{"compound": "La1 Pt1 Sn1", "space_group": "P-6m2", "system": "(11-20) in-plane biaxial strain of -3.6%, no out-of-plane cell relaxation", "method": "r2SCAN", "lowest ω_opt(Γ) (< 0 if imaginary) [1/cm]": 83.75}
{"compound": "ordered LiGa0.5Al0.5SeS", "space_group": "C2", "system": "keeping the Li2InAlSe2S2 lattice", "method": "r2SCAN", "lowest ω_opt(Γ) (< 0 if imaginary) [1/cm]": 102.0}
{"compound": "KTlH2Br4", "space_group": "I422", "method": "PET-MAD-S 1.6 (machine-learned potential)", "lowest ω_opt(Γ) (< 0 if imaginary) [1/cm]": 28.84}
{"compound": "Nowotny–Juza lithium zinc phosphide", "system": "(111)-plane biaxial strain: -1%", "method": "PBEsol", "lowest ω_opt(Γ) (< 0 if imaginary) [1/cm]": 237.8}
{"compound": "ordered Cd0.4Zn0.6S0.4Te0.6", "space_group": "R3m", "system": "(0001)-plane biaxial strain: +2.4%", "method": "r2SCAN", "lowest ω_opt(Γ) (< 0 if imaginary) [1/cm]": 25.89}
{"compound": "K2 Sn1 Te4 Zn2", "space_group": "C2/m", "method": "PET-MAD-S 1.6 (machine-learned potential)", "lowest ω_opt(Γ) (< 0 if imaginary) [1/cm]": 42.74}
{"compound": "vanadium disulfide", "space_group": "P63mc", "method": "rVV10", "lowest ω_opt(Γ) (< 0 if imaginary) [1/cm]": 30.77}
{"compound": "titanium dioxide(B)", "space_group": "C2/m", "system": "uniaxial ε_[001] = +1.5%, ε⊥ = 0", "method": "PBEsol", "lowest ω_opt(Γ) (< 0 if imaginary) [1/cm]": 125.6, "average electronic part of the relative permittivity": 6.067, "orientationally averaged refractive index in the long-wavelength limit": 2.463, "experiment": "unstrained TiO2 (anatase, I41/amd): refractive index 2.45; unstrained TiO2 (rutile, P42/mnm): electronic permittivity 7.37 (weighted mean over directions)"}
{"compound": "ordered In0.4Ga0.6As0.4Sb0.6", "space_group": "R3m", "system": "(10-10) in-plane biaxial strain of +1%, no out-of-plane cell relaxation", "method": "r2SCAN", "lowest ω_opt(Γ) (< 0 if imaginary) [1/cm]": 31.06}
{"compound": "Al4 N1 P3", "space_group": "Amm2", "system": "at a pressure of 12 GPa", "method": "PBEsol", "lowest ω_opt(Γ) (< 0 if imaginary) [1/cm]": 49.21}
{"compound": "Ca3 Li2 P4 Zn2", "space_group": "P-3m1", "method": "PET-OMat-S (machine-learned potential)", "lowest ω_opt(Γ) (< 0 if imaginary) [1/cm]": 65.97}
{"compound": "Al4 Cu4 Mo3 V1", "space_group": "I4mm", "system": "at a pressure of 8 GPa", "method": "PBEsol", "lowest ω_opt(Γ) (< 0 if imaginary) [1/cm]": 13.71}
{"compound": "Al4 Co3 Ir1", "space_group": "P4/mmm", "method": "HSE06", "lowest ω_opt(Γ) (< 0 if imaginary) [1/cm]": 107.9}
{"compound": "Ge1 In1 Te1", "space_group": "R-3m", "method": "r²SCAN+rVV10", "lowest ω_opt(Γ) (< 0 if imaginary) [1/cm]": 32.96}
{"compound": "C3 Si2 Ti1", "space_group": "P3m1", "method": "HSE06", "lowest ω_opt(Γ) (< 0 if imaginary) [1/cm]": 140.5}
{"compound": "ordered Cd1.5Hg0.5BeTe3", "space_group": "P3m1", "method": "HSE06", "lowest ω_opt(Γ) (< 0 if imaginary) [1/cm]": 18.93}
{"compound": "Ba2 La1 O6 Ru1", "space_group": "R-3", "system": "-1% uniaxial strain parallel to [0001]", "method": "PET-OMat-S+D3(BJ) (machine-learned potential)", "remark": "not the ground state", "lowest ω_opt(Γ) (< 0 if imaginary) [1/cm]": 57.85}
{"compound": "As1 Ga4 In3 P6", "space_group": "R3m", "system": "(0001)-plane biaxial strain: -3%", "method": "r2SCAN", "lowest ω_opt(Γ) (< 0 if imaginary) [1/cm]": 34.69}
{"compound": "Cu1 Pd1 Rh1 Zr1", "space_group": "Pmmm", "system": "keeping the ZrRhPdAu lattice", "method": "HSE06", "lowest ω_opt(Γ) (< 0 if imaginary) [1/cm]": 110.2}
{"compound": "Be2Zn3Se4Te", "space_group": "Imm2", "method": "PBEsol", "lowest ω_opt(Γ) (< 0 if imaginary) [1/cm]": 51.53, "average electronic part of the relative permittivity": 7.217, "orientationally averaged refractive index in the long-wavelength limit": 2.686}
{"compound": "SnGe7C4", "space_group": "P3m1", "system": "+1% uniaxial strain along [11-20], other dimensions held", "method": "r2SCAN", "lowest ω_opt(Γ) (< 0 if imaginary) [1/cm]": 46.72}
{"compound": "Au4 Hf1 Mn1", "space_group": "P4/mmm", "system": "at a pressure of 16 GPa", "method": "r2SCAN", "lowest ω_opt(Γ) (< 0 if imaginary) [1/cm]": 68.54}
{"compound": "Lu4Au3Li", "space_group": "P4/mmm", "method": "PET-OMat-S (machine-learned potential)", "lowest ω_opt(Γ) (< 0 if imaginary) [1/cm]": 33.96}
{"compound": "ruthenium tetroxide", "space_group": "I-42m", "system": "at a pressure of 1.5 GPa", "method": "rVV10", "lowest ω_opt(Γ) (< 0 if imaginary) [1/cm]": 117.5}
{"compound": "tungsten digermanide", "space_group": "I4/mmm", "system": "-0.75% uniaxial strain parallel to [100]", "method": "r2SCAN", "lowest ω_opt(Γ) (< 0 if imaginary) [1/cm]": 169.9}
{"compound": "Li1 Rh2 Zr1", "space_group": "P4/mmm", "system": "strained +2.4% in shear between [110] and [001]", "method": "HSE12", "lowest ω_opt(Γ) (< 0 if imaginary) [1/cm]": 131.9}
{"compound": "Ag2 Cu2 La1 Lu1 Zn6", "space_group": "Imm2", "system": "(010)-plane biaxial strain: +0.8%", "method": "PBEsol", "lowest ω_opt(Γ) (< 0 if imaginary) [1/cm]": 52.65}
{"compound": "Ag2 Cd1 Ge1 Se2 Te2", "space_group": "Fmm2", "method": "PET-MAD-S 1.6 (machine-learned potential)", "lowest ω_opt(Γ) (< 0 if imaginary) [1/cm]": 26.20, "κl,avg (300 K) [W/m-K]": 0.818, "mean phonon thermal conductivity κph at room temperature, excluding phonon-isotope scattering [W/m-K]": 0.821}
{"compound": "ordered In0.5Al0.25Ga0.25S", "space_group": "I-42m", "system": "keeping the In2AlGaSe4 lattice", "method": "PBEsol", "lowest ω_opt(Γ) (< 0 if imaginary) [1/cm]": 13.66}
{"compound": "C1 N2 Nb1 Ta2", "space_group": "Pm", "method": "PBEsol", "lowest ω_opt(Γ) (< 0 if imaginary) [1/cm]": 131.7}
{"compound": "hcp Au", "space_group": "P63/mmc", "method": "EAM (force field)", "lowest ω_opt(Γ) (< 0 if imaginary) [1/cm]": 46.96}
{"compound": "L12 Ni3Ge", "space_group": "Pm-3m", "system": "+1.6% uniaxial strain along [111]", "method": "LDA", "lowest ω_opt(Γ) (< 0 if imaginary) [1/cm]": 162.9}